Calculated properties

We ran HSE06 on 2 H added to a Ga vacancy near the interface of a-Al2O3 deposited on a-InGaZnO4 (2.2 Å into the amorphous InGaZnO4 from interface 1) (remark: one site in one model; includes a wider rearrangement of the stack; not checked against measurements) and found that its passivation reaction energy at the midgap Fermi level of amorphous InGaZnO4, chemical potential set by H2 molecules (negative if exothermic) is -4.09 eV.
We ran HSE06 on F on N's site with added H near the interface of Si3N4 on the polar faces of GaN (1.2 Å into the GaN from interface 1, the Ga face, (0001), of GaN against Si3N4) (remark: one site in one model; its depth differs with its charge; not checked against measurements) and found that its passivation reaction energy E_r (products minus reactants) using H2 molecules as the reference, with the Fermi level halfway between the GaN band edges is -0.11 eV.
When V_O–2H complex near the interface of a-SiO2 on a-InGaZnO4 (5.6 Å into the amorphous SiO2 from interface 1) is calculated with HSE06 (remark: one site in one model; includes a wider rearrangement of the stack; an unsure charge correction; the passivant doesn't stay bonded at the defect; not checked against measurements), the passivation reaction energy at the midgap Fermi level of amorphous InGaZnO4, chemical potential set by H2 molecules (negative if exothermic) is -2.29 eV.
When V_O–2H complex near the interface of a-Al2O3 on a-SiO2 (2.6 Å into the amorphous Al2O3 from interface 1) is calculated with r²SCAN (remark: one site in one model; the passivant doesn't stay bonded at the defect; includes a wider rearrangement of the stack; not checked against measurements), the passivation reaction energy at the midgap Fermi level of amorphous Al2O3, chemical potential set by H2 molecules (negative if exothermic) is -0.94 eV.
When a P vacancy with added H near the interface of pseudomorphic In0.5Ga0.5As on InP(001) (2.3 Å into the InP from interface 1) is calculated with HSE06 (remark: one site in one model; not checked against measurements), the passivation reaction energy E_r (products minus reactants) using H2 molecules as the reference, with the Fermi level halfway between the In0.5Ga0.5As band edges is 0.16 eV.
We ran HSE06 on substitutional Al on the Si site with added H near the SiO2/4H-SiC{0001} interface (5.9 Å into the 4H-SiC from interface 1, the Si face, (0001), of 4H-SiC against SiO2) (remark: one site in one model; not checked against measurements) and found that its reaction energy ΔE for passivation with H2 molecules as the atom reservoir (ΔE < 0 if exothermic, E_F at midgap in 4H-SiC) is 1.06 eV.
We ran r²SCAN on an Si₂=N• dangling bond with added H near the polar-face Si3N4/Al0.25Ga0.75N interface (4.6 Å into the amorphous Si3N4 from interface 2, the N face, (000-1), of Al0.25Ga0.75N against Si3N4) (remark: one site in one model; a lower structure may be missing; not checked against measurements) and found that its passivation reaction energy E_r (products minus reactants) using H2 molecules as the reference, with the Fermi level halfway between the Al0.25Ga0.75N band edges is -1.93 eV.
When a complex of hydrogen with silicon-site nitrogen close to where HfO2 meets (001)-oriented Si (8.2 Å into the Si from interface 2, the lower (001) face of Si against HfO2) is calculated with r²SCAN (remark: one site in one model; the passivant doesn't stay bonded at the defect; not checked against measurements), the defect passivation energy with chemical potentials set by H2 molecules (Fermi energy at Si midgap, negative if exothermic) is -0.60 eV.